Calculated properties

Task: estimate the r2SCAN with a full core hole result for the mean spectrum of 8 random O atoms in amorphous gallium-zinc oxide (2:1 Ga:Zn) (defect-free, quenched sample 5, 1 eV broadening, energy scale calibrated to ZnO's measured peak) (remark: not checked against measurements; a learned potential made the glass).
Answer: peak cross-section of the O K-edge absorption (1st of 2 peaks) 1.11 Mb and peak cross-section of the O K-edge absorption (2nd of 2 peaks) 0.99 Mb

Task: estimate the r2SCAN with half a core hole result for an O atom (neighbours Zn at 1.95 Å (which has 4 O), In at 2.02 Å (5 O), In at 2.04 Å (4 O); 2.39 Å from the defect) at an O vacancy (charge +2; the missing O was bonded to 3 In and 1 Zn; nearest metals In at 2.3 Å, Zn at 2.5 Å, In at 2.7 Å, In at 3.2 Å and In at 3.3 Å) in amorphous indium-zinc oxide (1:2 In:Zn) (1 eV broadening, energy scale calibrated to ZnO's measured peak) (remark: not checked against measurements; a learned potential made the glass).
Answer: peak cross-section of the O K-edge absorption (1st of 2 peaks) 0.79 Mb and peak cross-section of the O K-edge absorption (2nd of 2 peaks) 1.06 Mb

Q: What does LAK with a full core hole on r2SCAN geometries give for an O atom (of a hydroxyl; neighbours Zn at 2.01 Å (which has 4 O), Zn at 2.10 Å (4 O), In at 2.15 Å (5 O); H at 0.997 Å; 1.0 Å from the defect) at interstitial H (charge +1; as a hydroxyl; nearest metals Zn at 2.4 Å, Zn at 2.4 Å, Zn at 2.5 Å, Zn at 2.6 Å and Zn at 2.7 Å) in amorphous indium-zinc oxide (1:5 In:Zn) (1 eV broadening, energy scale calibrated to ZnO's measured peak) (remark: not checked against measurements; a learned potential made the glass; includes a lasting rearrangement of the glass)?
A: The peak cross-section of the O K-edge absorption (1st of 4 peaks) is 1.03 Mb, the peak cross-section of the O K-edge absorption (2nd of 4 peaks) is 1.05 Mb, the peak cross-section of the O K-edge absorption (3rd of 4 peaks) is 1.15 Mb and the peak cross-section of the O K-edge absorption (4th of 4 peaks) is 0.43 Mb.

Q: What does r2SCAN with a full core hole give for an O atom (of a hydroxyl; neighbours Ga at 1.99 Å (which has 5 O), In at 2.25 Å (6 O), In at 2.28 Å (6 O); H at 1.008 Å; 1.01 Å from the defect) at interstitial H (charge +1; as a hydroxyl; nearest metals In at 2.6 Å, In at 2.6 Å, Ga at 2.6 Å, Ga at 2.7 Å and In at 3.0 Å) in amorphous multicomponent oxide with In, Ga and Zn cations in a mole ratio of 3:2:1 (1 eV broadening, energy scale calibrated to ZnO's measured peak) (remark: not checked against measurements; a learned potential made the glass)?
A: The peak cross-section of the O K-edge absorption (1st of 2 peaks) is 0.82 Mb and the peak cross-section of the O K-edge absorption (2nd of 2 peaks) is 1.16 Mb.

Q: What does r2SCAN with a full core hole give for an O atom (neighbours Ga at 1.89 Å (which has 4 O), Zn at 1.93 Å (3 O), Ga at 1.96 Å (5 O); 2.99 Å from the defect) at an O vacancy (charge 0; the missing O was bonded to 2 Ga and 1 Zn; nearest metals Ga at 1.5 Å, Ga at 1.6 Å, Zn at 1.9 Å, Ga at 3.5 Å and Zn at 3.5 Å) in amorphous In-Ga-Zn oxide (In:Ga:Zn = 1:3:2) (1 eV broadening, energy scale calibrated to ZnO's measured peak) (remark: not checked against measurements; a learned potential made the glass)?
A: The peak cross-section of the O K-edge absorption (1st of 4 peaks) is 1.21 Mb, the peak cross-section of the O K-edge absorption (2nd of 4 peaks) is 0.98 Mb, the peak cross-section of the O K-edge absorption (3rd of 4 peaks) is 0.72 Mb and the peak cross-section of the O K-edge absorption (4th of 4 peaks) is 0.42 Mb.

Task: estimate the r2SCAN with half a core hole result for an O atom (of a hydroxyl; neighbours Ga at 1.88 Å (which has 4 O), In at 2.18 Å (6 O); H at 0.997 Å; 1.0 Å from the defect) at interstitial H (charge +1; as a hydroxyl; nearest metals Ga at 2.3 Å, In at 2.5 Å, In at 2.8 Å, In at 3.1 Å and Zn at 3.2 Å) in InGaZnO4 quenched into the amorphous state at 3 K ps⁻¹ (1 eV broadening, energy scale calibrated to ZnO's measured peak) (remark: not checked against measurements; a learned potential made the glass).
Answer: peak cross-section of the O K-edge absorption (1st of 2 peaks) 0.60 Mb and peak cross-section of the O K-edge absorption (2nd of 2 peaks) 1.77 Mb

Task: estimate the r2SCAN with half a core hole result for an O atom (neighbours Ga at 1.82 Å (which has 4 O), Ga at 1.90 Å (6 O), Ga at 1.96 Å (6 O)) in amorphous Ga2O3 (defect-free, quenched sample 8, 1 eV broadening, energy scale calibrated to ZnO's measured peak) (remark: not checked against measurements; a learned potential made the glass).
Answer: peak cross-section of the O K-edge absorption (1st of 2 peaks) 0.94 Mb and peak cross-section of the O K-edge absorption (2nd of 2 peaks) 1.14 Mb

Task: estimate the r2SCAN with a full core hole result for an O atom (neighbours Ga at 1.85 Å (which has 4 O), Ga at 1.91 Å (5 O), Ga at 2.05 Å (5 O); 2.34 Å from the defect) at an O vacancy (charge +2; the missing O was bonded to 1 In and 2 Ga; nearest metals Ga at 2.1 Å, Ga at 2.3 Å, Ga at 2.5 Å, In at 2.9 Å and Ga at 2.9 Å) in amorphous multicomponent oxide with In, Ga and Zn cations in a mole ratio of 1:4:1 (1 eV broadening, energy scale calibrated to ZnO's measured peak) (remark: not checked against measurements; a learned potential made the glass).
Answer: peak cross-section of the O K-edge absorption (1st of 3 peaks) 1.18 Mb, peak cross-section of the O K-edge absorption (2nd of 3 peaks) 0.76 Mb and peak cross-section of the O K-edge absorption (3rd of 3 peaks) 0.75 Mb

Q: What does r2SCAN with half a core hole give for an O atom (neighbours Ga at 1.89 Å (which has 5 O), Ga at 1.91 Å (5 O), In at 2.11 Å (5 O)) in amorphous indium-gallium oxide (1:2 In:Ga) (defect-free, quenched sample 5, 1 eV broadening, energy scale calibrated to ZnO's measured peak) (remark: not checked against measurements; a learned potential made the glass)?
A: The peak cross-section of the O K-edge absorption (1st of 2 peaks) is 1.02 Mb and the peak cross-section of the O K-edge absorption (2nd of 2 peaks) is 1.02 Mb.

Task: estimate the r2SCAN with a full core hole result for an O atom (neighbours Ga at 1.91 Å (which has 4 O), Zn at 2.00 Å (4 O), Zn at 2.00 Å (4 O), Zn at 2.04 Å (4 O)) in amorphous gallium-zinc oxide (1:2 Ga:Zn) (defect-free, quenched sample 5, 1 eV broadening, energy scale calibrated to ZnO's measured peak) (remark: not checked against measurements; a learned potential made the glass).
Answer: peak cross-section of the O K-edge absorption (1st of 2 peaks) 1.18 Mb and peak cross-section of the O K-edge absorption (2nd of 2 peaks) 0.93 Mb

Task: estimate the r2SCAN with half a core hole result for an O atom (neighbours In at 2.08 Å (which has 5 O), In at 2.16 Å (5 O), In at 2.23 Å (5 O), In at 2.24 Å (4 O); 2.61 Å from the defect) at an O vacancy (charge 0; the missing O was bonded to 4 In; nearest metals In at 1.7 Å, In at 2.0 Å, In at 2.3 Å, In at 2.7 Å and In at 3.4 Å) in a-In2O3 (1 eV broadening, energy scale calibrated to ZnO's measured peak) (remark: not checked against measurements; a learned potential made the glass).
Answer: peak cross-section of the O K-edge absorption (1st of 3 peaks) 1.33 Mb, peak cross-section of the O K-edge absorption (2nd of 3 peaks) 0.85 Mb and peak cross-section of the O K-edge absorption (3rd of 3 peaks) 0.47 Mb

Task: estimate the r2SCAN with a full core hole result for an O atom (of a hydroxyl; neighbours Zn at 1.96 Å (which has 4 O), In at 2.21 Å (6 O), In at 2.39 Å (6 O); H at 1.009 Å; 1.01 Å from the defect) at interstitial H (charge +1; as a hydroxyl; nearest metals Zn at 2.4 Å, In at 2.6 Å, In at 2.7 Å, In at 2.8 Å and Zn at 2.8 Å) in amorphous indium-zinc oxide (5:1 In:Zn) (1 eV broadening, energy scale calibrated to ZnO's measured peak) (remark: not checked against measurements; a learned potential made the glass).
Answer: peak cross-section of the O K-edge absorption (the only peak) 1.37 Mb

Q: What does r2SCAN with a full core hole give for an O atom (neighbours Ga at 1.84 Å (which has 4 O), Zn at 2.03 Å (4 O), In at 2.17 Å (6 O), In at 2.20 Å (6 O)) in amorphous multicomponent oxide with In, Ga and Zn cations in a mole ratio of 2:1:3 (defect-free, quenched sample 3, 1 eV broadening, energy scale calibrated to ZnO's measured peak) (remark: not checked against measurements; a learned potential made the glass)?
A: The peak cross-section of the O K-edge absorption (1st of 4 peaks) is 1.08 Mb, the peak cross-section of the O K-edge absorption (2nd of 4 peaks) is 1.01 Mb, the peak cross-section of the O K-edge absorption (3rd of 4 peaks) is 0.72 Mb and the peak cross-section of the O K-edge absorption (4th of 4 peaks) is 0.39 Mb.

Q: What does LAK with a full core hole on r2SCAN geometries give for an O atom (neighbours Ga at 1.92 Å (which has 4 O), In at 2.03 Å (4 O), In at 2.11 Å (5 O), Zn at 2.38 Å (5 O)) in amorphous In-Ga-Zn oxide (In:Ga:Zn = 4:2:3) (defect-free, quenched sample 6, 1 eV broadening, energy scale calibrated to ZnO's measured peak) (remark: not checked against measurements; a learned potential made the glass)?
A: The peak cross-section of the O K-edge absorption (1st of 3 peaks) is 0.70 Mb, the peak cross-section of the O K-edge absorption (2nd of 3 peaks) is 0.92 Mb and the peak cross-section of the O K-edge absorption (3rd of 3 peaks) is 0.30 Mb.

Q: What does r2SCAN with a full core hole give for an O atom (neighbours Zn at 1.91 Å (which has 5 O), Zn at 1.92 Å (4 O), In at 2.24 Å (4 O); 3.1 Å from the defect) at an O vacancy (charge 0; the missing O was bonded to 3 In; nearest metals In at 1.3 Å, In at 1.7 Å, In at 3.4 Å, Zn at 3.5 Å and In at 3.5 Å) in amorphous indium-zinc oxide (2:1 In:Zn) (1 eV broadening, energy scale calibrated to ZnO's measured peak) (remark: not checked against measurements; a learned potential made the glass; the structure isn't a minimum in HSE06; it may ionize in a larger cell; includes a lasting rearrangement of the glass)?
A: The peak cross-section of the O K-edge absorption (1st of 2 peaks) is 0.93 Mb and the peak cross-section of the O K-edge absorption (2nd of 2 peaks) is 0.63 Mb.

Task: estimate the r2SCAN with half a core hole result for an O atom (neighbours Zn at 1.98 Å (which has 4 O), Zn at 2.04 Å (4 O), In at 2.18 Å (5 O), In at 2.26 Å (5 O); 2.41 Å from the defect) at an O vacancy (charge +2; the missing O was bonded to 2 In and 1 Zn; nearest metals Zn at 2.2 Å, In at 2.6 Å, In at 2.6 Å, Zn at 2.9 Å and In at 3.1 Å) in amorphous multicomponent oxide with In, Ga and Zn cations in a mole ratio of 3:1:2 (1 eV broadening, energy scale calibrated to ZnO's measured peak) (remark: not checked against measurements; a learned potential made the glass).
Answer: peak cross-section of the O K-edge absorption (the only peak) 1.37 Mb

Task: estimate the r2SCAN with half a core hole result for an O atom (neighbours Ga at 1.87 Å (which has 4 O), Ga at 1.94 Å (5 O), Ga at 1.96 Å (5 O)) in amorphous indium-gallium oxide (1:5 In:Ga) (defect-free, quenched sample 7, 1 eV broadening, energy scale calibrated to ZnO's measured peak) (remark: not checked against measurements; a learned potential made the glass).
Answer: peak cross-section of the O K-edge absorption (1st of 3 peaks) 1.17 Mb, peak cross-section of the O K-edge absorption (2nd of 3 peaks) 1.00 Mb and peak cross-section of the O K-edge absorption (3rd of 3 peaks) 0.90 Mb

Q: What does LAK with a full core hole on r2SCAN geometries give for an O atom (neighbours Zn at 2.03 Å (which has 4 O), Zn at 2.03 Å (4 O), In at 2.12 Å (5 O), In at 2.21 Å (5 O)) in amorphous indium-zinc oxide (1:1 In:Zn) (defect-free, quenched sample 7, 1 eV broadening, energy scale calibrated to ZnO's measured peak) (remark: not checked against measurements; a learned potential made the glass)?
A: The peak cross-section of the O K-edge absorption (1st of 4 peaks) is 0.72 Mb, the peak cross-section of the O K-edge absorption (2nd of 4 peaks) is 0.82 Mb, the peak cross-section of the O K-edge absorption (3rd of 4 peaks) is 0.80 Mb and the peak cross-section of the O K-edge absorption (4th of 4 peaks) is 0.38 Mb.

Task: estimate the LAK with a full core hole on r2SCAN geometries result for an O atom (neighbours Zn at 1.95 Å (which has 4 O), Zn at 1.99 Å (4 O), In at 2.07 Å (5 O), In at 2.20 Å (6 O)) in amorphous multicomponent oxide with In, Ga and Zn cations in a mole ratio of 4:1:1 (defect-free, quenched sample 6, 1 eV broadening, energy scale calibrated to ZnO's measured peak) (remark: not checked against measurements; a learned potential made the glass).
Answer: peak cross-section of the O K-edge absorption (1st of 2 peaks) 1.26 Mb and peak cross-section of the O K-edge absorption (2nd of 2 peaks) 0.68 Mb

Q: What does r2SCAN with half a core hole give for an O atom (neighbours Ga at 1.79 Å (which has 4 O), Zn at 1.94 Å (5 O), Ga at 1.97 Å (6 O)) in amorphous gallium-zinc oxide (5:1 Ga:Zn) (defect-free, quenched sample 3, 1 eV broadening, energy scale calibrated to ZnO's measured peak) (remark: not checked against measurements; a learned potential made the glass)?
A: The peak cross-section of the O K-edge absorption (1st of 4 peaks) is 1.12 Mb, the peak cross-section of the O K-edge absorption (2nd of 4 peaks) is 1.04 Mb, the peak cross-section of the O K-edge absorption (3rd of 4 peaks) is 0.82 Mb and the peak cross-section of the O K-edge absorption (4th of 4 peaks) is 0.68 Mb.

Task: estimate the r2SCAN with half a core hole result for an O atom (neighbours Ga at 1.86 Å (which has 4 O), In at 2.12 Å (5 O), In at 2.14 Å (5 O); 2.19 Å from the defect) at an O vacancy (charge +2; the missing O was bonded to 1 In and 2 Ga; nearest metals Ga at 1.8 Å, Ga at 2.3 Å, In at 2.5 Å, In at 3.1 Å and In at 3.4 Å) in amorphous indium-gallium oxide (1:1 In:Ga) (1 eV broadening, energy scale calibrated to ZnO's measured peak) (remark: not checked against measurements; a learned potential made the glass).
Answer: peak cross-section of the O K-edge absorption (1st of 4 peaks) 1.01 Mb, peak cross-section of the O K-edge absorption (2nd of 4 peaks) 1.11 Mb, peak cross-section of the O K-edge absorption (3rd of 4 peaks) 0.48 Mb and peak cross-section of the O K-edge absorption (4th of 4 peaks) 0.49 Mb

Task: estimate the r2SCAN with a full core hole result for an O atom (neighbours Zn at 2.03 Å (which has 5 O), In at 2.11 Å (6 O), In at 2.12 Å (5 O), In at 2.34 Å (6 O)) in amorphous multicomponent oxide with In, Ga and Zn cations in a mole ratio of 2:3:1 (defect-free, quenched sample 7, 1 eV broadening, energy scale calibrated to ZnO's measured peak) (remark: not checked against measurements; a learned potential made the glass).
Answer: peak cross-section of the O K-edge absorption (1st of 3 peaks) 1.08 Mb, peak cross-section of the O K-edge absorption (2nd of 3 peaks) 0.90 Mb and peak cross-section of the O K-edge absorption (3rd of 3 peaks) 0.33 Mb

Task: estimate the LAK with a full core hole on r2SCAN geometries result for an O atom (neighbours Zn at 1.91 Å (which has 4 O), Zn at 1.97 Å (5 O), Zn at 2.05 Å (5 O), In at 2.06 Å (5 O)) in amorphous multicomponent oxide with In, Ga and Zn cations in a mole ratio of 5:1:6 (defect-free, quenched sample 5, 1 eV broadening, energy scale calibrated to ZnO's measured peak) (remark: not checked against measurements; a learned potential made the glass).
Answer: peak cross-section of the O K-edge absorption (1st of 2 peaks) 0.90 Mb and peak cross-section of the O K-edge absorption (2nd of 2 peaks) 1.01 Mb

Q: What does r2SCAN with half a core hole give for an O atom (neighbours Ga at 1.83 Å (which has 5 O), Ga at 1.99 Å (6 O), In at 2.14 Å (5 O), In at 2.36 Å (5 O); 2.85 Å from the defect) at an O vacancy (charge 0; the missing O was bonded to 4 In; nearest metals In at 1.7 Å, In at 2.3 Å, In at 2.6 Å, In at 2.7 Å and Ga at 2.9 Å) in amorphous indium-gallium oxide (3:1 In:Ga) (1 eV broadening, energy scale calibrated to ZnO's measured peak) (remark: not checked against measurements; a learned potential made the glass; it may ionize in a larger cell)?
A: The peak cross-section of the O K-edge absorption (1st of 3 peaks) is 1.00 Mb, the peak cross-section of the O K-edge absorption (2nd of 3 peaks) is 1.03 Mb and the peak cross-section of the O K-edge absorption (3rd of 3 peaks) is 0.79 Mb.